First-principles data

## amorphous 10:1:1 indium-gallium-zinc oxide, Zn atom (bonded to 4 O at 1.95 to 2.12 Å), no defects, quench #5
DFT-r2SCAN results
remark: such values missed their lab check; a learned potential made the glass
quadrupole coupling C_Q of ⁶⁷Zn: -23.9 MHz
field-gradient asymmetry η: 0.43

## pristine (0001) surface of hexagonal La₂O₃, ordered monolayer of the amine C8H19N (R-NH2 → RNH2*, R = octyl), 3.74 molecules/nm², 2 per cell
rev-vdW-DF2 results
remark: this kind of calculation missed its lab check
monolayer thickness (from the uncoated surface's top atom to the molecules', not counting H): 8.2 Å

## SiH₂CH₃ on the CO-modified CoSi₂(111) slab (silicon termination, initial CO surface density 3.6 per nm²), cell cross-section 1.12 nm^2
rev-vdW-DF2 results
net Bader charge on the adsorbate: -0.05 e
work function change on adsorption: -0.46 eV
highest harmonic wavenumber of the adsorbate: 3034 cm-1

## substrate-free Hf₀.₅Zr₀.₅O₂ film 8 cation layers thick, cut parallel to the (100) plane of the tetragonal P42/nmc crystal, indices on the 3.6×3.6×5.2 Å cell, Hf/Zr in alternate planes, per face and 37 Å² cell 1 × (3 O swapped for 2 N)
r2SCAN+rVV10 results
remark: not checked against measurements; it may have no barrier to the lower form; only metastable
effective coordination number in cation layer 7 (counted from the face with the higher vacuum level): 6.7
effective coordination number in cation layer 8 (counted from the face with the higher vacuum level): 4.8

## transition state for diffusion of F into the Si-terminated hexagonal MoSi2(10-11) surface, Γ_F = 5.6 nm⁻² (4 atoms per cell), only the most weakly bound adatom displaced, between the most stable site 0–2.15 Å deep and the most stable site 2.15–4.3 Å deep
rev-vdW-DF2 results
remark: rough, as the saddle is mainly a motion of other atoms; the saddle leads to a state with a displaced host atom
vibrational frequency of F in the fixed host (lower of two modes across the path): 291 cm⁻¹
vibrational frequency of F in the fixed host (higher of two modes across the path): 437 cm⁻¹

## wurtzite GaN (P63mc), Fe on Ga's site next to Ge on Ga's site, charge 0, spin 2, about C1 symmetry, nucleus: Ga with 4 N at 1.90 to 2.00 Å, 3.17 Å from the atom with the most spin
PBEsol on HSE06 geometries results
remark: the isotropic part lacks core polarization
isotropic ⁶⁹Ga hyperfine coupling a: 14.0 MHz
axial ⁶⁹Ga hyperfine coupling b (A∥ = a + 2b): 0.64 MHz

## a free-standing (001) film of 6 cation layers cut from polar orthorhombic (Pca21) HfO2, polar axis c, 1×2 cell, with 2 × (OH⁻ added on the positive face and H⁺ added on the negative face), doped with 2 N for O and 1 O vacancy per 52 Å² cell, dopants in the middle layers
one-shot HSE06 on r2SCAN+rVV10 orbitals and geometries results
remark: not checked against measurements; the doped film is only metastable; sensitive to the arrangement of H; the k-mesh can miss a band edge
ionisation energy (polarization's positive face): 6.24 eV
ionisation energy (polarization's negative face): 5.48 eV
electron affinity (polarization's positive face): 1.95 eV
electron affinity (polarization's negative face): 1.19 eV
computed band gap (counting any surface states): 4.28 eV

## SiH₄* → SiH₃* + H* on acac-precovered Mo(321) (1.8 acac/nm²), 1.67 nm² cell, acac: acetylacetonate
harmonic transition-state theory on RPBE//rev-vdW-DF2 results
remark: the layer has a lower arrangement that the search missed
log10 of the backward rate constant in s⁻¹ (300 °C, per site at unit coverages): -1.5
log10 of the reaction probability per collision from the gas (300 °C, if the layer doesn't block it): 0.0

## the reaction Al(CH3)2* + Ti(CH3)Cl3* → Al(CH3)2Cl* + Ti(CH3)Cl2* on Al-terminated Al3Ti(110)
harmonic transition-state theory on rev-vdW-DF2 results
remark: this method missed its lab check on barriers; an adsorbate has partly split; further bonds break past the saddle
log10 of the backward rate constant in s⁻¹ (300 °C, per site at unit coverages): 11.5

## amorphous 1:3:2 indium-gallium-zinc oxide, In atom (bonded to 5 O at 2.03 to 2.47 Å), no defects, quench #6
HSE06 on r2SCAN geometries results
remark: such values missed their lab check, which had only other elements; a learned potential made the glass
quadrupole coupling C_Q of ¹¹⁵In: -401 MHz

## the reaction CF3CCHC(CF3)O* → CF3CCHC(CF2)O* + F* on Al/Cu-terminated θ-CuAl2(101)
harmonic transition-state theory on RPBE//rev-vdW-DF2 results
log10 of the forward rate constant in s⁻¹ (200 °C): 9.7
log10 of the forward rate constant in s⁻¹ (300 °C): 10.2
log10 of the forward rate constant in s⁻¹ (400 °C): 10.6
log10 of the backward rate constant in s⁻¹ (300 °C, per site at unit coverages): 1.4

## bare Ru(0001), ordered monolayer of the thiol C18H38S (R-SH → RS* + ½ H2, R = octadecyl), 4.54 molecules per nm², 2 per cell
rev-vdW-DF2 results
remark: this kind of calculation missed its lab check
monolayer thickness (from the uncoated surface's top atom to the molecules', not counting H): 20.4 Å

## peroxyacetic acid/HF oxidation of the Si-Si bond in the silicon cluster model SiH₂(OH)-SiH₃, in water, stepwise oxidation mechanism, with 3 additional explicit waters, etchant as a preformed complex at 1 M
r2SCAN-D4/SMD//B3LYP-D4 results
remark: this method missed its lab check
Gibbs energy barrier at 25 °C (largest rise from the reactants or any minimum reached first): 55.9 kJ/mol
log10 of the Eyring rate per bond in s⁻¹ (25 °C, 1 mol/L of preassociated etchant): 3.0

## the reaction Co(CO)2* → Co(CO)* + CO* on Al/Co-terminated CoAl(110) precovered with 6.6 CO per nm², 0.91 nm² cell
harmonic transition-state theory on r2SCAN+rVV10//rev-vdW-DF2 results
remark: the same calculation in rev-vdW-DF2 missed its lab check on clean surfaces' barriers; the energy of spin polarization is rev-vdW-DF2's; the program warned about an electronic state; the layer rearranges into a higher form than its reference, and a lower one may exist; the slab's lower magnetic state isn't used
log10 of the forward rate constant in s⁻¹ (200 °C): 2.1
log10 of the forward rate constant in s⁻¹ (300 °C): 4.1
log10 of the forward rate constant in s⁻¹ (400 °C): 5.5

## the reaction AlCl3* → AlCl2* + Cl* on Al/Ni-terminated NiAl(110) precovered with 1.2 iPr-amd per nm², 1.64 nm² cell, iPr-amd: N,N'-diisopropylacetamidinate
r2SCAN+rVV10//rev-vdW-DF2 results
remark: the same calculation in rev-vdW-DF2 missed its lab check on clean surfaces' barriers; the barrier may be too high, as the path starts above the reactants' lowest state; the clean surface's cell may differ in width
energy of the transition state less that on the clean surface, both relative to the gas: 0.17 eV

## otherwise chlorine-covered germanium (001)-(2×1) surface, reaction H2O(g) → OH* + H* (dissociative adsorption) at the two atoms of one dimer (bare Ge and bare Ge), periodic surface cell, 2.56 nm²
rev-vdW-DF2//r2SCAN+rVV10 results
remark: not checked against measurements
adsorption energy before reaction (negative if bound): -1.08 eV
reaction energy (from the separated reactants to the product): -0.98 eV

## cubic ordered In₀.₇₅Al₀.₂₅As (P4̄3m, no. 215), Ir_In defect, ordered alloy
r2SCAN+rVV10 with HSE06 band edges results
zero phonon line (hole capture at charge 0): 0.54 eV
relaxation energy (hole capture at charge 0): 0.17 eV
mean phonon energy (hole capture at charge 0): 21 meV
lower bound on the Huang Rhys factor (hole capture at charge 0): 7.9
classical barrier to nonradiative capture (hole capture at charge 0): 0.21 eV
emission width at 300 K (hole capture at charge 0): 0.23 eV

## rock-salt MgO with 1 Li for Mg and 1 F for O in 16 formula units, lowest arrangement found, stress-free, space group I4mm
DFT-PBEsol results
remark: not checked against measurements
lowest zone-center optical phonon (32-atom cell, no LO-TO splitting): 237 cm-1
highest zone-center optical phonon (32-atom cell, no LO-TO splitting): 595 cm-1

## alpha-Al2O3 (R-3c), Zn on Al's site next to Zn on Al's site, charge +1, spin 3/2, about C1 symmetry, nucleus: O with 3 Al at 1.89 to 1.98 Å and 1 Zn at 2.09 Å, 2.57 Å from the atom with the most spin
r2SCAN on HSE06 geometries results
remark: the ground state is unsure; in a test radical the isotropic part was over 25% off the all-electron value
isotropic ¹⁷O hyperfine coupling a: -13.8 MHz
axial ¹⁷O hyperfine coupling b (A∥ = a + 2b): -14.2 MHz

## hydroxylated (1̄11) surface of monoclinic ZrO₂ with 4.5 bridging OH groups per nm², surface O atom (bonded to 3 Zr, and to Al of the adsorbate; 0.9 Å below the adsorbate-free surface's top heavy atom) beside intact adsorbed AlMe2Cl, adsorption density 0.75 nm⁻²
HSE06 ΔSCF on r2SCAN+rVV10 geometries results
remark: its lab check passed, but had no case like this; partly dissociated, with a bond stretched by over 18%; a bond of the surface opens
core-level O 1s binding energy (from the vacuum level of the adsorbate-free surface, calibrated to one measured line): 535.01 eV
core-level O 1s binding-energy shift (relative to the substrate's own line): 0.38 eV

## uncovered (0001) face of cobalt, Cl atom (bonded to Hf, and to 3 Co of the surface; one of 2 alike) of intact adsorbed HfCp2Cl2, adsorption density 1.19 nm⁻²
RPBE ΔSCF on r2SCAN+rVV10 geometries results
remark: not checked against measurements
core-level Cl 2p3/2 binding-energy shift (relative to Cl bonded to Hf in gaseous HfCp2Cl2, after adding the adsorbate-free surface's work function): 0.08 eV

## a regular Si-Si bond with added H and OH near the interface of SiO2 on Si(001) (model 3), 1.6 Å into the Si from interface 1
DFT-HSE06 results
remark: one site in one model; a lower structure may be missing; its depth differs with its charge; not checked against measurements
binding energy (positive if bound) relative to a free H atom and a free OH radical (charge +2 before and after): 6.49 eV
binding energy (positive if bound) relative to a free H atom and a free OH radical (charge 0 before and after): 5.32 eV
binding energy (positive if bound) relative to a free H atom and a free OH radical (Fermi level at the VBM of Si): 5.38 eV
binding energy (positive if bound) relative to a free H atom and a free OH radical (Fermi level at mid-gap of Si): 5.32 eV
binding energy (positive if bound) relative to a free H atom and a free OH radical (Fermi level at the CBM of Si): 5.32 eV

## a rearranged form of amorphous SiO2 with OH, after adsorbing 4.1 HF per nm², 1.45 nm² cell
rev-vdW-DF2//r2SCAN+rVV10 results
remark: a rebuilt layer, which a real surface needn't reach; one patch of a glass that a learned potential made
shift of the vacuum level from the unmodified surface (against the potential deep in the slab): 0.35 eV

## N(CH₃)₂(a) → CH₃NCH₂(a) + H(a) on RuAl(110)-Al/Ru
harmonic transition-state theory on optB88-vdW//rev-vdW-DF2 results
remark: the same calculation in rev-vdW-DF2 missed its lab check on barriers
log10 of the forward rate constant in s⁻¹ (200 °C): 10.0
log10 of the forward rate constant in s⁻¹ (300 °C): 10.5
log10 of the forward rate constant in s⁻¹ (400 °C): 10.9
log10 of the backward rate constant in s⁻¹ (300 °C, per site at unit coverages): 4.6

## cubic yttrium sesquioxide, Al_Y defect, charge -1, spin 1/2, on the Y site with 6 O at a mean 2.28 Å, about C1 symmetry, nucleus: O with 1 Al at 1.85 Å and 3 Y at 2.42 to 2.47 Å, 2.47 Å from the atom with the most spin
DFT-HSE06 results
isotropic ¹⁷O hyperfine coupling a: -20.2 MHz
axial ¹⁷O hyperfine coupling b (A∥ = a + 2b): -2.16 MHz
quadrupole coupling eQVzz/h of ¹⁷O: -2.47 MHz
field-gradient asymmetry η: 0.46
net spin on the atom (in its Voronoi cell): 0.042 electrons
net s spin on the atom (in its PAW sphere): 0.002 electrons

## HCO adsorbate on the Si termination of HfSi(210) (axis convention b < c < a)
rev-vdW-DF2 results
remark: this method missed its lab check
formation energy (against CH4(g), H2O(g) and H2(g)): 0.88 eV

## orthorhombic silicon carbodiimide nitride (Aea2, no. 41), Re_Si defect
DFT-r2SCAN results
Bader charge of the Re atom (defect charge +2): 2.31 e
Bader charge of the Re atom (defect charge +1): 2.13 e
Bader charge of the Re atom (defect charge 0): 1.82 e
Bader charge of the Re atom (defect charge -2): 1.23 e
Bader charge of the Re atom (defect charge -3): 0.93 e

## amorphous ZnSnO₃ with one added Ir atom, averaged over the lowest-energy site in each cell
r2SCAN+rVV10 on r2SCAN geometries results
remark: not checked against measurements; a learned potential made the glass; charge or spin leaves the guest in some cells; a charge between them is left out, as it didn't stay on the guest; inside a band
transition level above valence band (+3/-1): 1.36 eV

## MgZnO2 (Pmc21), Nb on Zn's site, an ordered alloy
DFT-r2SCAN results
distance from the Nb atom to its nearest neighbour, O (charge +3): 1.87 Å
displacement of the Nb atom from the lattice site (charge +3): 0.08 Å
distance from the Nb atom to its nearest neighbour, O (charge +2): 1.92 Å
displacement of the Nb atom from the lattice site (charge +2): 0.22 Å
distance from the Nb atom to its nearest neighbour, O (charge +1): 2.02 Å
displacement of the Nb atom from the lattice site (charge +1): 0.31 Å

## the aqueous cleavage of the Si-F bond of Si(SiH3)3-F (a cluster model of silicon after a halogen's etch) by water, 6 further explicit waters, in pure water, associative path
ωB97M-V/SMD//B3LYP-D4 results
remark: this method missed its lab check
electronic energy of the first transition state relative to the separated reactants (Si-O forms and H transfer): -1.0 kJ/mol
electronic energy of the intermediate relative to the separated reactants (adduct): -1.0 kJ/mol

## amorphous 3:2:1 indium-gallium-zinc oxide, O atom (bonded to 1 In and 2 Ga; 3.91 Å from the defect) at interstitial H (charge -1; as a hydroxyl; nearest metals Ga at 2.4 Å, In at 2.7 Å, Ga at 2.8 Å, Ga at 3.0 Å and Ga at 3.0 Å)
DFT-r2SCAN results
remark: not checked against measurements; a learned potential made the glass; metals trap two of the electrons, and in HSE06 such forms are almost never as stable as charge +1; without the cell's charged background, about 0.2 eV higher per unit of positive charge; with the core hole its sign may differ
initial-state O 1s binding-energy shift (relative to its element's mean in the defect-free film): -0.17 eV
initial-state O 1s binding-energy shift (relative to the same atom without the defect): -0.24 eV

## oxygen vacancy in 2:1:1 amorphous In-Ga-Zn oxide (In:Ga:Zn cation ratio), site average
DD-PBE0 + transition-state theory with r2SCAN prefactors results
remark: a learned potential made the glass; not checked against measurements; in r2SCAN it would probably ionise first at most sites; a larger cell would probably lower r2SCAN's barrier at most sites
log10 of the lowest-barrier hop's rate per second (charge 0, the vacancy moves, at 100 °C): -12.3
log10 of the lowest-barrier hop's rate per second (charge 0, the vacancy moves, at 250 °C): -4.7
log10 of the lowest-barrier hop's rate per second (charge 0, the vacancy moves, at 400 °C): -0.5